Compound & Space group & Theory & Result \\
\hline
(C₄H₄N₂)(C₂Br₄) & No. 14 & r2SCAN+rVV10 & calculated minimum direct band gap 2.99 eV \\
LiTi₂Mn₂Al & No. 12 & DFT (r2SCAN) & largest atomic magnetic moment 3.40 Bohr magnetons; magnetic polarization J 0.43 T; abs(P(E_F)) 15 % \\
Y₂SiBr₂ & No. 166 & r2SCAN+rVV10 & mean atomic volume 28.5 Å^3/atom \\
BiZnO₂Cl & No. 11 & HSE06+D3 & net spin moment 0.00 μ_B/atom \\